Crystal  Symmetry  Theory  Formation energy [eV/atom]
C54 TiGe2  Fddd  DFT-r2SCAN  -0.39